Simulation summary

- amorphous Ta2O5 surface bearing 4.7 OH groups per nm², reaction HfCp2Cl2 → Hf(C5H5)2Cl* + Cl* (HfCp2Cl2 = dichlorobis(cyclopentadienyl)hafnium), simulation cell cross-section 1.27 nm²: r2SCAN+rVV10 (remark: one patch of a glass that a learned potential made; the slab has a lower form) Hf–O separation at the saddle point for the bond that forms 2.17 Å, Cl–Ta separation at the saddle point for the bond that forms 2.41 Å, dTS(Hf–Cl) of the bond cleaved in the reaction 3.03 Å, lower bound on the imaginary frequency of the transition state 23 1/cm
- α-cristobalite SiO2(101) surface with a single-silanol density of 4.9 nm⁻², reaction O-SiMe3* + Hf(NEtMe)4 → O-Hf(NEtMe)3* + SiMe3(NEtMe) (inhibitor's displacement; following O-H* + SiMe3(NMe2) → O-SiMe3* + HNMe2; the grafted Si is bonded to one O of the surface), periodic surface cell, 1.63 nm²: r2SCAN+rVV10 TS distance between the Hf and O atoms that become bonded 2.45 Å, TS distance between the Si and N atoms that become bonded 1.98 Å, TS bond length of the Si–O bond that is cleaved 2.10 Å, TS bond length of the Hf–N bond that is cleaved 2.28 Å, lower bound on the imaginary frequency of the transition state 114 1/cm
- amorphous Al2O3 with 7.2 OH per nm², reaction Hf(NO3)4 → Hf(NO3)3* + NO3*, 1.11 nm² cell: r2SCAN+rVV10 (remark: one patch of a glass that a learned potential made; other bonds change too; the slab has a lower form) Hf–O separation at the saddle point for the bond that forms 2.22 Å, O–Al separation at the saddle point for the bond that forms 1.98 Å, shorter of the two scissile hafnium–oxygen bond distances at the transition state 3.31 Å, hafnium–oxygen distance in the transition state for the longer of the two such bonds broken in the reaction 4.01 Å, lower bound on the imaginary frequency of the transition state 70 1/cm
- hydroxylated monoclinic ZrO2(-111), with 4.5 bridging OH per nm², reaction Hf(MeCp)2Me2 → Hf(MeCp)2Me* + Me* (Hf(MeCp)2Me2 = dimethylbis(methylcyclopentadienyl)hafnium), 1.33 nm² cell: r2SCAN+rVV10 Hf–O separation at the saddle point for the bond that forms 2.22 Å, C–Zr separation at the saddle point for the bond that forms 2.48 Å, dTS(Hf–C) of the bond cleaved in the reaction 2.74 Å, lower bound on the imaginary frequency of the transition state 391 1/cm